Within HSE03, BiSc2F9 (Cmmm) (on the lattice of YSc2F9) is found to have a computed band gap of 5.78 eV.
WMoS3Te (P3m1, No. 156) (biaxially strained by -1.5% in the (0001) plane) was studied in GW (G₀W₀@LDA), where its computed band gap equals 1.04 eV.
Within DFT-PBE, Mg5CdO6 (C2/m, No. 12) is found to have a computed band gap of 2.64 eV.
Within DFT-PBEsol, beta-manganese dioxide (P42/mnm, No. 136) (biaxially strained by +2.4% in the (001) plane) is found to have a computed band gap of 0.00 eV. When unstrained MnO2 (β, P42/mnm) is measured, the band gap is 0.26 eV.
rubidium iodide (RbI) (Pm-3m, No. 221) (using the CsI cell parameters) was studied in DFT-PBE, where its computed band gap equals 3.08 eV. When unstrained RbI (rocksalt, Fm-3m) is measured, the band gap is 6.1 eV.
Within DFT (r2SCAN), MoRuN2 (Cmc21) is found to have a computed band gap of 0.00 eV.
Ti2CSi (R-3m, No. 166) was studied in DFT (r2SCAN), where its computed band gap equals 0.00 eV.
Within GLLB-SC, Mo4Te3S5 (Cm, No. 8) is found to have a computed band gap of 0.86 eV.
NbInS2 (P-6m2, No. 187) was studied in HSE03, where its computed band gap equals 0.00 eV.
A two-dimensional structure of GeSSe (biaxial strain ε∥ = +1.6%) was studied in hybrid DFT (HSE06), where its computed band gap equals 0.89 eV.
Within DFT-PBE, SiSn (Imm2, No. 44) (biaxially strained by +2.4% in the (001) plane) is found to have a computed band gap of 0.00 eV.
ZrGe3Si2N8 (C2, No. 5) (biaxially strained by +3% in the (001) plane) was studied in DFT (LDA), where its computed band gap equals 1.62 eV.